First-principles data

1. zinc-blende AlP (F-43m), Cl on P's site, charge +2, no free-carrier scattering, 1e20 defects/cm³: PBEsol (partly with r2SCAN force constants) + T-matrix and Boltzmann transport (remark: the same calculation in r2SCAN missed its lab check on dopants that give free carriers) κ_lat at room temperature with the defects modeled as pure mass disorder 81.9 W/(m·K)
2. a-HfO2 (6.7 OH/nm²), reaction C3H9OSi* + H* → C3H10OSi at a full inhibitor layer of hexamethyldisilazane (bound by SiMe3(NHSiMe3) + H* → SiC3H9* + SiC3H11N; 2.5 per nm²), supercell area of 1.19 nm²: transition-state theory on optB88-vdW//r2SCAN+rVV10 (remark: r2SCAN+rVV10 missed its lab check on layers' densities and losses; one patch of a glass that a learned potential made) log₁₀ of the net reaction rate per surface site (s⁻¹) at 150 °C, side reactions ignored -7.5, log₁₀ of the net reaction rate per surface site (s⁻¹) at 250 °C, side reactions ignored -2.6, log₁₀ of the net reaction rate per surface site (s⁻¹) at 350 °C, side reactions ignored 0.7, log₁₀ of the net reaction rate per surface site (s⁻¹) at 450 °C, side reactions ignored 3.0
3. α-quartz SiO2 (P3221), C on O's site next to Sn on Si's site, charge -1, spin 1/2, about C1 symmetry, nucleus: O with 1 Si at 1.58 Å and 1 Sn at 1.96 Å, 3.31 Å from the atom with the most spin: DD-PBE0 on HSE06 geometries isotropic hyperfine parameter a for ¹⁷O -9.05 MHz, anisotropic ¹⁷O hyperfine coupling constant b (A∥ = a + 2b) -1.91 MHz, oxygen-17 quadrupole coupling constant (QCC) -4.87 MHz, Voronoi spin population of the atom 0.012 electrons
4. gaseous NbBr2⁻, quintet, anion of: niobium dibromide: PBE0-D3(BJ)//ωB97X-D3(BJ) (remark: a ground state's spin is unsure) triplet–quintet electronic energy gap, E(triplet) − E(quintet) 0.51 eV
5. non-crystalline In-Zn oxide of metal composition In:Zn = 1:3, O atom (neighbours Zn at 1.97 Å (which has 4 O), Zn at 1.99 Å (4 O), Zn at 1.99 Å (4 O), In at 2.16 Å (5 O)), defect-free, melt-quenched sample 1, broadened by 1 eV, energy scale aligned to the experimental peak of ZnO: r2SCAN with half a core hole (remark: such values missed their lab check; a learned potential made the glass) X-ray absorption peak energy Ep (O K edge, 5th of 5 peaks) 546.2 eV
6. bare Ru(0001), reaction Ru(tmm)(CO)3 → Ru(tmm)(CO)3* (between the inhibitors; Ru(tmm)(CO)3 = tricarbonyl(trimethylenemethane)ruthenium) at a full inhibitor layer of pivalic acid (bound by tBuCOOH → C5H9O2* + ½ H2; 3.8 per nm²), less one molecule per cell,, 1.57 nm² cell, gas at 10 Pa: transition-state theory on optB88-vdW//r2SCAN+rVV10 (remark: not checked against measurements; from a constrained structure, not a true saddle; the inhibitors move aside, over an unknown barrier; the top may be a constrained point on the way into the layer; with estimated vibrations) log10 of the first-order rate constant for reaction of the adsorbed species, in s⁻¹, at 250 °C 5.2
7. C2(ads) → 2 C(ads) on TiN(100) (N/Ti termination): harmonic transition-state theory on rev-vdW-DF2 (remark: this method missed its lab check on barriers) log10 of the forward rate constant in s⁻¹ at 200 °C -3.1, log10 of the forward rate constant in s⁻¹ at 300 °C -0.3, log10 of the forward rate constant in s⁻¹ at 400 °C 1.6, log₁₀(k_−1/s⁻¹), reverse step, per site with θ = 1 for each reacting adsorbate, T = 300 °C 8.0
8. gas-phase reaction CuCp(OH2) → CuCp + H2O: PBE0-D3(BJ) d(Cu-O) to the leaving ligand in the reactant 1.960 Å, total Wiberg-Mayer bond order to the leaving ligand 0.25, relaxed stretching force constant of the bond being broken 112 N/m, total Bader charge of the departing ligand in the reactant complex 0.08 e, electronic bond dissociation energy without fragment relaxation 104 kJ mol⁻¹
9. elementary step Me-amd_ads + CH3CH2OH_ads → HMe-amd_ads + CH3CH2O_ads on the (111) facet of Rh, HMe-amd: N,N'-dimethylacetamidine, Me-amd: N,N'-dimethylacetamidinate: optB88-vdW//rev-vdW-DF2 (remark: the same calculation in rev-vdW-DF2 missed its lab check) activation energy Ea (reference: reactants adsorbed separately) 0.24 eV
10. an adatom of O on free-standing monolayer 1T-ZrSe2: HSE06 (remark: the same atoms are lower as another defect; a lower state was found; not checked against measurements) binding energy of the free neutral atom to the sheet (positive if bound) 1.42 eV
11. gas-phase dissociation TiF2(NMe2) → TiF(NMe2) + F: B2GP-PLYP-D3(BJ)//ωB97X-D3(BJ) (remark: not checked against measurements) BDE at 0 K 6.56 eV
12. F-terminated Si(100)-(2×1) (one F per dimer atom), one impact of a neutral 25 eV H atom, incident along the normal, on a line that passes 1.31 Å from Si 2.5 Å below the top and 0.63 Å from Si 3.9 Å below the top, slab at 0 K, at the moment of the greatest force on the projectile: r2SCAN+rVV10 on r2SCAN geometries (remark: not checked against measurements; one trajectory, not a mean) potential energy change ΔE_pot from the resting slab and far-off projectile 18.44 eV
13. a-InGaZnO4 (cooling rate 3 K/ps), Ga atom (bonded to 4 O at 1.80 to 1.87 Å), quenched structure 3, no defects: r2SCAN with semicore states (remark: such values missed their lab check; a learned potential made the glass; the sign means little, as η is near 1) ⁷¹Ga quadrupolar coupling constant C_Q -13.6 MHz
14. the reaction WO2I* → WO2* + I* on Si-terminated tetragonal WSi2(112): optB88-vdW//rev-vdW-DF2 (remark: the same calculation in rev-vdW-DF2 missed its lab check) Ea from the adsorbed reactant 0.17 eV
15. rhombohedral MoS2, silicon dopant on a molybdenum site (SiMo): r2SCAN+rVV10 Bader charge on Si for defect charge state q = 0 2.38 e, Bader charge on Si for defect charge state q = -1 2.27 e, Bader charge on Si for defect charge state q = -2 2.29 e
16. the gas-phase reaction MoOF4 + cyclo[NHSiH2NHSiH2] → MoO(cyclo[NSiH2NHSiH2])F3 + HF, second reactant: a molecular model of a silazane ring of two Si; surface modeled: silicon nitride: r2SCAN-D4//ωB97X-D3(BJ) (remark: not checked against measurements; a structure keeps a stray imaginary mode) ΔrH(298 K) 27.7 kJ mol⁻¹